Calculated properties

When the (11-20) surface of CuInSSe in P3m1 (8.0 Å film) is calculated with MS2, the ionization potential (IP) is 5.14 eV.

We ran DFT (LDA) on the (100) surface of MgCdZnO3 in Imm2 (10.0 Å film) and found that its ionization potential (IP) is 5.92 eV.

We ran DFT-PBE on the rhombohedral NaSbSSe(11-20) surface in R3m (film thickness 4.1 Å) and found that its ionization potential (IP) is 4.72 eV.

When the trigonal GaAl5N6(10-10) surface in P31m (film thickness 14.1 Å) is calculated with PBE+D3, the ionization potential (IP) is 5.88 eV.

We ran DFT-PBEsol on the (11-20) surface of CsNaF2 in R-3m (9.5 Å film) and found that its ionization potential (IP) is 4.97 eV.

When the (11-20) surface of MgZnSe2 in R3m (4.1 Å film) is calculated with DFT-PBE, the ionization potential (IP) is 6.11 eV.

When the (11-20) surface of ZnSnBi2 in R3m (4.6 Å film) is calculated with DFT (r2SCAN), the ionization potential (IP) is 4.54 eV.

When the rock-salt YAs(0 0 1) surface in Fm-3m (film thickness 5.8 Å) is calculated with DFT (r2SCAN), the ionization potential (IP) is 4.04 eV.